DFT results

- tetragonal TlPb₂Se₂Cl (space group I4/mmm): r2SCAN density 7.28 g/cm3, energy relative to competing phases 18 meV per atom, cohesion energy 3.17 eV per atom